DFT results

[transition-state theory on optB88-vdW//r²SCAN+rVV10 (no better than guessing on published processes)] clean Cu(111) surface versus an a-SiO2 surface with 4.1 OH groups per nm², initial uptake of HfCl4 after the inhibitor methanethiol (100 Pa; a layer with a one-molecule gap in each cell wherever it stays), 10 Pa precursor partial pressure (remark: r2SCAN+rVV10 missed its lab check on sticking probabilities; first steps on ideal surfaces, not a film's selectivity; one patch of a glass that a learned potential made; the slab has a lower form; this approach missed its lab check on selectivity): log10 of the uptake rate on Cu(111) over that on SiO2 (150 °C) = 0.0